Within r²SCAN-L, VTiGe (I4/mmm) is found to have a DOS within ~0.2 eV of EF of 0.562 states/eV per atom. Sn2Si2CGe3 (Amm2) (at 2 GPa) was studied in DFT (LDA), where its DOS within ~0.2 eV of EF equals 0.141 states/eV per atom. Within BEEF-vdW, PbSn4Si3 (R3m) (on the lattice of Sn4GeSi3) is found to have a DOS within ~0.2 eV of EF of 0.160 states/eV per atom. Within DFT (PBEsol), AlHg3La (I4mm) (-1% biaxial strain in the (001) plane) is found to have a DOS within ~0.2 eV of EF of 0.428 states/eV per atom, a strain energy per atom of 1.167 meV/atom and a mean biaxial stress (tension positive) of -0.854 GPa.